First-principles data

| formula | symmetry | case | theory | remark | result |
|---|---|---|---|---|---|
| a-InGaZnO4 cooled at a rate of 3 × 10¹² K/s | - | Zn atom (neighbours O at 1.90, 1.93 and 2.04 Å; H at 1.71 Å; nearest metal Zn at 2.79 Å; 1.71 Å from the defect) at interstitial H (charge 0; as H on metal; nearest metals Zn at 1.7 Å, Zn at 1.7 Å, Ga at 2.8 Å, In at 3.1 Å and In at 3.2 Å) | r²SCAN | a learned potential made the glass; the structure isn't a minimum in HSE06; this form is never the stable one in HSE06 | s contribution to the local spin moment in the PAW sphere 0.001 electrons; n_p↑ − n_p↓ within the atomic PAW sphere 0.021 electrons; d spin density integrated over the atom's PAW sphere 0.039 electrons |
| alpha-quartz silica | No. 154 | O-site vacancy (VO), charge +2, atom: O with 3 Si at 1.77 to 1.81 Å, 1.8 Å from the defect | r2SCAN ΔSCF | such values missed their lab check | ΔBE(O 1s) vs. defect-free bulk 3.58 eV; O 1s BE shift due to initial-state effects, relative to the perfect lattice 3.96 eV; ΔE_B(O 1s) due to final-state effects (vs. the pristine host) -0.38 eV |